Simulation summary

TiTeSe4O12 in P-1
functional: HSE
remark: doubtful: it includes the strain energy of another functional's geometry
mixing enthalpy with respect to P21/c TeSe2O6 and P21/c TiSe2O6: 3.857 meV per atom

RuOsMg2O8 in P2
functional: MACE-MPA-0 (machine-learned potential)
transverse sound velocity vt of the polycrystalline aggregate: 2.991 km s⁻¹
Debye temperature (elastic): 444.8 K

MAX-phase GaV2C, point defect Sb_Ga, 1 in 8
functional: HSE
remark: doubtful: it includes the strain energy of another functional's geometry
ΔE_sub: 1.0 eV

rock-salt InSe in Fm-3m, (001) surface, 14.5 Å film
functional: HSE12s
DOS within ~0.2 eV of EF: 0.378 states/eV per atom